DFT results

Mg7NiIn8F40 in P-1, no. 2 | r²SCAN (remark: the magnetic order is undecided) | magnetization M: 0.04 μB per atom
Ti3TaIn2 in Cmmm, no. 65 | r²SCAN+rVV10 (remark: the magnetic order is undecided) | magnetization M: 0.00 μB per atom
BaZn(CN2)2 in Pbca, no. 61 | r²SCAN+rVV10 | magnetization M: 0.00 μB per atom
Cu16Hg7BeGe8S32 in Cm, no. 8 | r²SCANh | magnetization M: 0.00 μB per atom
CaIr4Zn8 in I4/mmm, no. 139 | r²SCAN | magnetization M: 0.00 μB per atom
MgCdSi2As4 in I-4, no. 82 | HSEsol | magnetization M: 0.00 μB per atom
Nb3Te4 in P63/m, no. 176 | GGA-PBEsol | magnetization M: 0.00 μB per atom
B2 TiRe | r²SCAN | magnetization M: 0.00 μB per atom
Sb2AsSe2 in R-3m, no. 166 | r²SCAN+D4 | magnetization M: 0.00 μB per atom
ScZr2N3 in P63mc, no. 186 | r²SCAN | magnetization M: 0.00 μB per atom
MgTiN2 in I41/amd | r²SCAN | magnetization M: 0.00 μB per atom
La2IrGa in Amm2, no. 38 | r²SCAN+rVV10 | magnetization M: 0.00 μB per atom
Cu5Al3 in Cmmm, no. 65 | r²SCAN | magnetization M: 0.00 μB per atom
Cu3(AsO4)2 in P-1 | r²SCAN | magnetization M: 0.00 μB per atom
Y2C electride | r²SCAN+rVV10 | magnetization M: 0.09 μB per atom
CrCu3Si8P12 in P1, no. 1 | HSEsol | magnetization M: 0.00 μB per atom
Sr3Ta6Si4O26 in P-62m, no. 189 | r²SCAN | magnetization M: 0.00 μB per atom
Ca3Pd4Si4N3 in I4/mmm, no. 139 | r²SCAN | magnetization M: 0.00 μB per atom
MgGeTeO6 in P42nm, no. 102 | r²SCAN | magnetization M: 0.00 μB per atom
In3PTe3 in Pmn21, no. 31 | r²SCAN | magnetization M: 0.00 μB per atom
ThB4 in P4/mbm, no. 127 | r²SCAN+rVV10 | magnetization M: 0.00 μB per atom
Ca8Mn15CoSb16 in Cm, no. 8 | r²SCANh | magnetization M: 0.20 μB per atom
PtSc6S4 in Cmcm, no. 63 | r²SCAN | magnetization M: 0.00 μB per atom
KAgO in I4/mmm | r²SCAN+rVV10 | magnetization M: 0.00 μB per atom